Formula & Symmetry & Functional & Result & measured \\
\hline
Cd2 O7 P2 & C2/m & r2SCAN+D4 & mass density 4.87 g cm⁻³ & Cd2 O7 P2 (P-1): density = 4.965 g/cm³ \\
Hf12Ti9Mo4Sn15 & P-31m & LDA & mass density 10.39 g cm⁻³; density of states at the Fermi level 0.61 per eV per atom & - \\